vdW-DF-cx predicts that a neutral phosphorus vacancy in InGa3PAs3 in No. 25 (periodic cell with 32 atoms) has a calculated widest gap near the Fermi level of 0.501 eV and a calculated gap between filled and empty levels of 0.000 eV.